Simulation summary

At the MS0 level, Ag2In2Se3S (space group Pm) shows a DOS within ~0.4 eV of EF of 0.064 states/eV per atom and an enthalpy of mixing ΔH_mix from the Pmn21 end members AgInS2 and AgInSe2 of 0.060 meV atom⁻¹.
At the MGGAC level, Cs2AgBr (space group P4/mmm) shows an effective mass of electrons of 0.52 m_0.